Simulation summary

Within HSE, a defect pair of a niobium substitutional on hafnium and a sulfur substitutional on oxygen in monoclinic HfO₂ (charge -1, spin 1, on the O site with 3 Hf at a mean 2.08 Å, about C1 symmetry, nucleus: Hf with 7 O at 2.05 to 2.26 Å, 3.31 Å from the atom with the most spin) (remark: hardly checked against measurements for such a metal; the isotropic part lacks core polarization) is found to have a ¹⁷⁷Hf Fermi contact hyperfine interaction of 4.79 MHz and a ¹⁷⁷Hf dipolar HFC A_dip (A∥ = A_iso + 2A_dip) of -0.12 MHz.